## antimony trisulfide, two-dimensional crystal
r2SCAN results
remark: doubtful: the k-points may have missed a band edge, or a crossing of bands
directionally averaged hole effective mass (harmonic mean): 1.662 m_e

## CdF2 (space group P6222)
PBEsol results
directionally averaged hole effective mass (harmonic mean): 1.986 m_e

## Ga5AlN6 (gallium aluminum nitride) (space group Cm, no. 8), -1.2% axial strain in the [010] direction
revPBE+D3(BJ) results
directionally averaged hole effective mass (harmonic mean): 0.486 m_e

## GeSi2N4 (space group P21/m, no. 11)
PBE results
directionally averaged hole effective mass (harmonic mean): 1.152 m_e

## SnSSe, two-dimensional crystal, biaxial strain ε∥ = +6%
PBE+D3 results
directionally averaged hole effective mass (harmonic mean): 1.860 m_e

## matlockite-type SrFBr (space group P4/nmm), -3% uniaxial strain along [110]
PBE results
remark: doubtful
directionally averaged hole effective mass (harmonic mean): 4.330 m_e

## InB5N6 (space group P-62m), at 4 GPa
rev-vdW-DF2 results
remark: doubtful
directionally averaged hole effective mass (harmonic mean): 0.746 m_e

## LiBiO3 (space group R-3c)
PBE results
remark: doubtful
directionally averaged hole effective mass (harmonic mean): 0.748 m_e